Calculated properties

Ru(0001), with a quarter layer of O in hcp hollows (2×2), O atom (bonded to H and C; donating an H bond to O) of intact adsorbed EtCOOH, coverage 0.99 per nm² by RPBE ΔSCF on r²SCAN+rVV10 geometries (remark: its lab check passed, but had no case like this) → O 1s core-level binding energy relative to EF (calibrated against one experimental peak) 533.22 eV
Ti(NH3)Cl4* → Ti(NH2)Cl4* + H* on N/Ti-terminated TiN(100) by optB88-vdW//rev-vdW-DF2 (remark: the same calculation in rev-vdW-DF2 missed its lab check; a much lower path may exist) → barrier height from the adsorbed reactant to the transition state 1.77 eV
InGaZnO4 (space group P2/m), Ga and Zn ordered in rows, atom: O with 1 Ga at 1.94 Å and 3 In at 2.21 to 2.23 Å by r²SCAN ΔSCF (remark: such values missed their lab check) → ΔEB(O 1s) relative to the perfect-crystal O site average -0.10 eV
hydroxylated α-cristobalite SiO2(101) (single silanols, 4.9 OH/nm²), Hf atom (in C12H34HfN4; bonded to 4 N, and to O of the surface) of reacted Hf(NEtMe)4 (turned into C12H34HfN4 (with H2 from the slab, on O)), coverage 0.61 per nm² by PBEsol ΔSCF on r²SCAN+rVV10 geometries (remark: its lab check passed, but had no case like this; its calibration, in a metal, may not carry over; other products may be lower; less sure for a transition metal in a compound) → Hf 4f7/2 BE (vs. E_vac of the adsorbate-free surface, one-point calibration to experiment) 21.55 eV
the aqueous equilibrium [Sr(H2O)9]²⁺ + H3SiO4⁻ ⇌ [Sr(H3SiO4)(H2O)6]⁺ + 3 H2O, ligand, in any protonation state: silicate by ωB97M-V/SMD//B3LYP-D4 with 12 explicit outer waters (remark: this method missed its lab check; the method's mean absolute error on like measurements is 1.8 log units) → log10 of the association constant at 25 °C -2.0, standard Gibbs free energy of reaction at 25 °C 11.3 kJ/mol
gas-phase reaction CoCp(CO) + Si(OH)(NH2)3 → CoH(OSi(NH2)3)Cp(CO), second reactant: a molecular model of a silanol on nitride; surface modeled: silicon nitride by ωB97M-V//ωB97X-D3(BJ) (remark: not checked against measurements) → 298 K activation enthalpy for the triplet channel measured from the separated-reactant asymptote 118.0 kJ/mol
RuSi (space group Pm-3m, cubic), Si self-interstitial (Si_i) by r²SCAN + dilute-defect thermodynamics (remark: not checked against measurements; may not be converged with the cell's size) → effective E_f of the defect in stoichiometric material at low T 6.52 eV
F⁻ production by DEA to gas-phase ZrH2F2 with ZrH2F as the neutral fragment by ωB97M-V//ωB97X-D3(BJ) (remark: not checked against measurements) → thermodynamic threshold energy at 0 K 3.57 eV